C-doped Ru(0001) (one substitutional dopant, site 4.2 Å below the surface), C shifts off the site during geometry optimization by rev-vdW-DF2 (remark: this method missed its lab check on pure metals) → substitution energy (C taken from gaseous CH4 minus 2 H2, Ru returned to solid Ru) 4.52 eV
one Cu atom replacing one Si atom 0.4 Å under the Si-terminated (10-12) face of TaSi₂ by RPBE on rescaled rev-vdW-DF2 geometries (remark: the same calculation in rev-vdW-DF2 missed its lab check on pure metals) → substitution energy (Cu taken from solid Cu, Si returned to solid Si) 1.10 eV, segregation energy (from the like site 4.2 Å deep, negative if this site is favored) -0.15 eV
Pt_Mo in MoSi₂(110) (tetragonal, Mo/Si termination, site depth 4.6 Å) by r2SCAN+rVV10 on rescaled rev-vdW-DF2 geometries (remark: the same calculation in rev-vdW-DF2 missed its lab check on pure metals) → substitution energy (Pt taken from solid Pt, Mo returned to solid Mo) 2.12 eV
Pd-doped Ir(111) (one substitutional dopant, site 2.2 Å below the surface) by r2SCAN+rVV10 on rescaled rev-vdW-DF2 geometries (remark: the same calculation in rev-vdW-DF2 missed its lab check on pure metals) → substitution energy (Pd taken from solid Pd, Ir returned to solid Ir) 0.41 eV, segregation energy (from the like site 4.4 Å deep, negative if this site is favored) -0.02 eV
Ru-doped Mo(111) (one substitutional Ru in the topmost layer) by RPBE on rescaled rev-vdW-DF2 geometries (remark: the same calculation in rev-vdW-DF2 missed its lab check on pure metals) → substitution energy (Ru taken from solid Ru, Mo returned to solid Mo) -0.24 eV, segregation energy (from the like site 5.2 Å deep, negative if this site is favored) -0.79 eV
In in place of one Ta atom 2.2 Å below the Ta(110) surface by RPBE on rescaled rev-vdW-DF2 geometries (remark: the same calculation in rev-vdW-DF2 missed its lab check on pure metals) → substitution energy (In taken from gaseous InH3 minus 3/2 H2, Ta returned to solid Ta) -0.85 eV, segregation energy (from the like site 4.6 Å deep, negative if this site is favored) 0.54 eV
W-doped Cu(100) (one substitutional dopant, site 3.6 Å below the surface) by BEEF-vdW on rescaled rev-vdW-DF2 geometries (remark: the same calculation in rev-vdW-DF2 missed its lab check on pure metals) → substitution energy (W taken from solid W, Cu returned to solid Cu) 2.22 eV, segregation energy (from the like site 5.4 Å deep, negative if this site is favored) 0.09 eV
Sb in place of one W atom 3.1 Å below the Si-terminated tetragonal WSi2(112) surface by BEEF-vdW on rescaled rev-vdW-DF2 geometries (remark: the same calculation in rev-vdW-DF2 missed its lab check on pure metals; metastable, as a structure with a displaced host atom lies over 1 eV lower) → substitution energy (Sb taken from gaseous SbH3 minus 3/2 H2, W returned to solid W) 2.92 eV, segregation energy (from the like site 5.1 Å deep, negative if this site is favored) -1.00 eV
Zr in place of one Ru atom 1.3 Å below the Al-terminated RuAl(100) surface by r2SCAN+rVV10 on rescaled rev-vdW-DF2 geometries (remark: the same calculation in rev-vdW-DF2 missed its lab check on pure metals) → substitution energy (Zr taken from solid Zr, Ru returned to solid Ru) 1.43 eV, segregation energy (from the like site 4.3 Å deep, negative if this site is favored) 1.17 eV
one I atom filling a single Mo vacancy 1.5 Å beneath the Si-terminated (110) facet of Mo₃Si, I shifts off the site during geometry optimization by rev-vdW-DF2 (remark: this method missed its lab check on pure metals; metastable, as the impurity lies lower away from the site) → substitution energy (I taken from gaseous HI minus ½ H2, Mo returned to solid Mo) 1.61 eV, segregation energy (from the like site 4.1 Å deep, negative if this site is favored) -3.36 eV
one Mg atom replacing one Al atom 4.0 Å under the Al-terminated (110) face of Al₃Ti by rev-vdW-DF2 (remark: this method missed its lab check on pure metals) → substitution energy (Mg taken from solid Mg, Al returned to solid Al) 1.02 eV
Si in place of one Al atom in the top plane of the Al-terminated NiAl(100) surface by RPBE on rescaled rev-vdW-DF2 geometries (remark: the same calculation in rev-vdW-DF2 missed its lab check on pure metals; the clean slab may be magnetic) → substitution energy (Si taken from solid Si, Al returned to solid Al) 0.30 eV
Cl in place of one Co atom 3.8 Å below the Co/Si-terminated CoSi2(110) surface by BEEF-vdW on rescaled rev-vdW-DF2 geometries (remark: the same calculation in rev-vdW-DF2 missed its lab check on pure metals) → substitution energy (Cl taken from gaseous HCl minus ½ H2, Co returned to ferromagnetic solid Co) 4.04 eV
F in place of one N atom 4.8 Å below the N-terminated ε-TaN(10-11) surface by BEEF-vdW on rescaled rev-vdW-DF2 geometries (remark: the same calculation in rev-vdW-DF2 missed its lab check on pure metals) → substitution energy (F taken from gaseous HF minus ½ H2, N returned to gaseous NH3 minus 3/2 H2) 3.56 eV
single I-for-Ti substitution 1.3 Å under the Al-terminated (110) face of γ-phase TiAl, Miller indices in the 4-atom cell setting, I relaxes out of the substitutional position by r2SCAN+rVV10 on rescaled rev-vdW-DF2 geometries (remark: the same calculation in rev-vdW-DF2 missed its lab check on pure metals; the slab may have a lower magnetic state; metastable, as the impurity lies lower away from the site) → substitution energy (I taken from gaseous HI minus ½ H2, Ti returned to solid Ti) 0.93 eV, segregation energy (from the like site 4.2 Å deep, negative if this site is favored) -2.16 eV
Ni substituting for one Ti atom at a depth of 1.8 Å in Si-terminated C54 TiSi₂(111), shortest axis a, longest axis c by BEEF-vdW on rescaled rev-vdW-DF2 geometries (remark: the same calculation in rev-vdW-DF2 missed its lab check on pure metals; the clean surface is partly reconstructed) → substitution energy (Ni taken from ferromagnetic solid Ni, Ti returned to solid Ti) 1.60 eV, segregation energy (from the like site 4.7 Å deep, negative if this site is favored) -0.36 eV
one Pt atom replacing one Si atom 5.6 Å under the Si-terminated (021) face of ZrSi₂, axes c < a < b by r2SCAN+rVV10 on rescaled rev-vdW-DF2 geometries (remark: the same calculation in rev-vdW-DF2 missed its lab check on pure metals) → substitution energy (Pt taken from solid Pt, Si returned to solid Si) 0.35 eV
As_Ni in NiSi(111) (Ni/Si-terminated, site depth 0.3 Å), off-site relaxation of As, indices for a cell with b < a < c by rev-vdW-DF2 (remark: this method missed its lab check on pure metals) → substitution energy (As taken from gaseous AsH3 minus 3/2 H2, Ni returned to ferromagnetic solid Ni) -0.39 eV
N in place of one Pt atom 4.6 Å below the Pt(111) surface, N relaxes off the site by RPBE on rescaled rev-vdW-DF2 geometries (remark: the same calculation in rev-vdW-DF2 missed its lab check on pure metals) → substitution energy (N taken from gaseous NH3 minus 3/2 H2, Pt returned to solid Pt) 3.44 eV
magnesium incorporated at one Al lattice site 4.7 Å beneath the Al-terminated (001) surface of CuAl₂ (θ) by RPBE on rescaled rev-vdW-DF2 geometries (remark: the same calculation in rev-vdW-DF2 missed its lab check on pure metals) → substitution energy (Mg taken from solid Mg, Al returned to solid Al) 0.05 eV
La at an Ta site in a-Ta₅₀Si₂₀N₃₀, averaged over sites by RPBE on r2SCAN geometries (remark: not checked against measurements; a learned potential made the glass) → substitution energy (against bulk La and bulk Ta) 0.76 eV
Al in place of one Ni atom 2.0 Å below the ferromagnetic Ni(111) surface by rev-vdW-DF2 (remark: this method missed its lab check on pure metals) → substitution energy (Al taken from solid Al, Ni returned to ferromagnetic solid Ni) -1.65 eV, segregation energy (from the like site 4.0 Å deep, negative if this site is favored) -0.12 eV
one N atom replacing one Si atom 1.5 Å under the Si-terminated (011) face of IrSi, off-site relaxation of N, indices for a cell with b < a < c by RPBE on rescaled rev-vdW-DF2 geometries (remark: the same calculation in rev-vdW-DF2 missed its lab check on pure metals) → substitution energy (N taken from gaseous NH3 minus 3/2 H2, Si returned to solid Si) 4.67 eV, segregation energy (from the like site 4.5 Å deep, negative if this site is favored) -0.82 eV
I_Al in RhAl(110) (Al/Rh-terminated, site depth 4.3 Å) by BEEF-vdW on rescaled rev-vdW-DF2 geometries (remark: the same calculation in rev-vdW-DF2 missed its lab check on pure metals) → substitution energy (I taken from gaseous HI minus ½ H2, Al returned to solid Al) 6.19 eV
one Mg atom replacing one Si atom 3.1 Å under the Si-terminated (011) face of PtSi, indexed with b < a < c by rev-vdW-DF2 (remark: this method missed its lab check on pure metals) → substitution energy (Mg taken from solid Mg, Si returned to solid Si) -0.54 eV, segregation energy (from the like site 5.1 Å deep, negative if this site is favored) -0.08 eV
Ni-terminated δ-Ni₂Si(100) with Ti substituted for one first-layer Ni atom, indexed with b < a < c by r2SCAN+rVV10 on rescaled rev-vdW-DF2 geometries (remark: the same calculation in rev-vdW-DF2 missed its lab check on pure metals; the clean slab may be magnetic) → substitution energy (Ti taken from solid Ti, Ni returned to ferromagnetic solid Ni) -0.04 eV
substitutional Ag at the Ir site 2.3 Å below the Al/Ir-terminated IrAl(110) surface by BEEF-vdW on rescaled rev-vdW-DF2 geometries (remark: the same calculation in rev-vdW-DF2 missed its lab check on pure metals) → substitution energy (Ag taken from solid Ag, Ir returned to solid Ir) 1.80 eV, segregation energy (from the like site 4.4 Å deep, negative if this site is favored) -0.56 eV
one Ru atom replacing one Al atom 1.1 Å under the Al-terminated (110) face of Al₃Ta by rev-vdW-DF2 (remark: this method missed its lab check on pure metals) → substitution energy (Ru taken from solid Ru, Al returned to solid Al) 0.57 eV, segregation energy (from the like site 4.0 Å deep, negative if this site is favored) -0.64 eV
Mo in place of one Co atom 0.2 Å below the Al/Co-terminated CoAl(110) surface by RPBE on rescaled rev-vdW-DF2 geometries (remark: the same calculation in rev-vdW-DF2 missed its lab check on pure metals) → substitution energy (Mo taken from solid Mo, Co returned to ferromagnetic solid Co) 1.50 eV, segregation energy (from the like site 4.1 Å deep, negative if this site is favored) -0.70 eV
single Si-for-Al substitution in the surface plane of Al₃Sc(111) with mixed Al/Sc termination by RPBE on rescaled rev-vdW-DF2 geometries (remark: the same calculation in rev-vdW-DF2 missed its lab check on pure metals) → substitution energy (Si taken from solid Si, Al returned to solid Al) -0.14 eV, segregation energy (from the like site 4.9 Å deep, negative if this site is favored) -0.29 eV
one Ti atom filling a single Ni vacancy 3.8 Å beneath the Si-terminated (111) facet of NiSi₂ by r2SCAN+rVV10 on rescaled rev-vdW-DF2 geometries (remark: the same calculation in rev-vdW-DF2 missed its lab check on pure metals; a whole plane shifted sideways, so it may depend on the slab's size) → substitution energy (Ti taken from solid Ti, Ni returned to ferromagnetic solid Ni) 2.28 eV
one F atom filling a single Si vacancy 5.4 Å beneath the Sc-terminated (010) facet of ScSi, axes c < a < b, F relaxes off the site by BEEF-vdW on rescaled rev-vdW-DF2 geometries (remark: the same calculation in rev-vdW-DF2 missed its lab check on pure metals) → substitution energy (F taken from gaseous HF minus ½ H2, Si returned to solid Si) 0.33 eV